Gd3InO6(0001) surface (space group R-3)
functional: r²SCAN
surface energy: 1.33 J/m2

RbHf2N3 (space group P-3m1), (0001) surface
functional: r²SCAN
remark: may be polar
surface energy: 2.06 J/m2

Hf3Sn7O20 (space group Cmmm), (100) surface
functional: r²SCAN
surface energy: 1.26 J/m2

ordered W0.5Mo0.5O3(102) surface (space group P-1)
functional: r2SCAN+U+rVV10
surface energy: 0.60 J/m2

Hg10GeTcSe4S8(001) surface (space group P1)
functional: r2SCAN+rVV10
remark: perhaps lowered by a distortion
surface energy: 0.29 J/m2

Ba6Cu4Sc3InO10Se4 (space group Amm2), (001) surface
functional: r²SCAN
surface energy: 1.13 J/m2

MoMn7As4 (space group P4mm), (001) surface
functional: r²SCAN
surface energy: 0.81 J/m2

Na2DyReO6 (space group P21/c), (010) surface
functional: r²SCAN
surface energy: 1.07 J/m2

CaLuAlO4 (space group Pnma), (121) surface
functional: r²SCAN
surface energy: 1.25 J/m2

NiIrSb(21-31) surface (space group P6_3/mmc), non-spin-polarized
functional: r²SCAN
remark: perhaps lowered by a distortion
surface energy: 0.57 J/m2

double perovskite LiSr2OsO6(213) surface
functional: r²SCAN
surface energy: 0.80 J/m2

Mo3Si4(110) surface (space group I4/mmm)
functional: r²SCAN
surface energy: 2.18 J/m2